- Ni_5 on the (101) face of α-cristobalite SiO₂, single silanol number 4.9 OH/nm², lowest form found, unreacted with the surface: rev-vdW-DF2 (remark: the same calculation in r2SCAN+rVV10 missed its lab check; may include a change of the surface itself; rests on an intact structure that is metastable against reacting with the surface; a cluster changed between flat and heaped in this method) cluster binding energy per atom vs. separated adatoms on the surface (positive = bound) 1.22 eV, binding energy of one atom to the rest of the adsorbed cluster, relative to an isolated adatom (positive if bound) 1.79 eV, E_form per atom (vs. bulk metal) 2.15 eV, energy cost of dividing into two surface-bound clusters with 3 and 2 atoms 2.54 eV
- Ru_4 cluster on the clean Ti-terminated TiN(111) surface, lowest form found, unreacted with the surface: r2SCAN+rVV10 (remark: this method missed its lab check; a larger cell may hold a lower, longer shape; the program warned about an electronic state; the slab's magnetism may be an artefact) cluster binding energy per atom vs. separated adatoms on the surface (positive = bound) 0.06 eV, binding energy of one atom to the rest of the adsorbed cluster, relative to an isolated adatom (positive if bound) 0.08 eV